Formula  Space group  Theory  Remark  Conduction-band effective mass [mₑ]
rhombohedral LaKSe2  R-3m  MS2  -  0.64
monoclinic Ac3KCs2Te6  C2/m  PBEsol  doubtful  0.48
CsRbCaF4  I4mm  r2SCAN  -  0.51
tetragonal SnCd2GeP4  I-4  r2SCAN  -  0.09
cubic ZrAg3KSe4  P-43m  TASK  -  0.35
orthorhombic Au2Cs3Cl  Immm  PBEsol  -  0.52
cubic Pb6SiO8  F-43m  r2SCAN+rVV10  -  0.44
trigonal Al3AsSb2  P3m1  r2SCAN  -  0.13
trigonal HfSi2C3  P3m1  HSE06  -  2.08
orthorhombic MgHgCd2Te4  Pmm2  PBEsol  -  0.06
tetragonal MoSrSe4  I41/a  SOGGA11  -  0.96
Ba2CdTe2F2  P-4m2  HLE17  -  0.35
monoclinic NiCo3F4Br4  Cm  r2SCAN  doubtful  8.69
orthorhombic Fe3Ru3Ti2HfGe3  Imm2  HSE06  doubtful  1.73
tetragonal Cd2BeS2Se  I-4m2  r2SCAN  -  0.19
Bi2OSe2  C2/m  rVV10  -  0.19